1. Ba5Sb3F(001) surface (I4/mcm, no. 140), top layer half a plane of SbF, then 2 Ba: r2SCAN+rVV10 outward shift δz of outer Sb atoms with respect to mid-slab -0.57 Å, outward shift δz of outer F atoms with respect to mid-slab -0.05 Å
2. Mg4Te3Se(114) surface (P-4m2, no. 115), top layer Mg4Te3Se, then Mg4Te3Se: r2SCAN+rVV10 outward shift δz of outer Te atoms with respect to mid-slab 0.23 Å, outward shift δz of outer Se atoms with respect to mid-slab -0.01 Å
3. TiGe2 (P6222), (0001) surface, ending in TiGe2 over TiGe2: r²SCAN outward shift δz of outer Ti atoms with respect to mid-slab -0.07 Å, outward shift δz of outer Ge atoms with respect to mid-slab 0.06 Å
4. Ca2Hf7O16 (R-3), (0001) surface, ending in 3 O over 3 Hf: r²SCAN outward shift δz of outer O atoms with respect to mid-slab 0.00 Å
5. Cs2RbCoC6N6(10-1) surface (P2_1/c, no. 14), top layer N (out of CN2), then CN (out of CN2) and N: r²SCAN outward shift δz of outer N atoms with respect to mid-slab -0.26 Å
6. TaMg2N3(20-1) surface (C2/c, no. 15), top layer TaMg2N3, then TaMg2N3: r²SCAN outward shift δz of outer N atoms with respect to mid-slab 0.02 Å, outward shift δz of outer Mg atoms with respect to mid-slab 0.01 Å, outward shift δz of outer Ta atoms with respect to mid-slab -0.14 Å
7. Cu2Mg2Sr3P4(0001) surface (P-3m1, no. 164), top layer Mg, then P: r²SCAN outward shift δz of outer Mg atoms with respect to mid-slab -0.11 Å
8. TaPt2 (Cmcm), (110) surface, ending in Pt over Ta: r²SCAN outward shift δz of outer Pt atoms with respect to mid-slab -0.13 Å
9. Rh5CrMg2B2(110) surface (P4/mbm, no. 127), top layer half a plane of Cr, then MgRh2: r²SCAN outward shift δz of outer Cr atoms with respect to mid-slab 0.09 Å
10. La2O6S(20-1) surface (C2/c, no. 15), top layer 2 O, then O: r²SCAN outward shift δz of outer O atoms with respect to mid-slab -0.01 Å
11. LaIr2 (Fd-3m), (110) surface, ending in half a plane of Ir over LaIr: r²SCAN outward shift δz of outer Ir atoms with respect to mid-slab -0.24 Å
12. Eu2SiN3(001) surface (Cmce, no. 64), top layer N, then Eu: r²SCAN outward shift δz of outer N atoms with respect to mid-slab -0.15 Å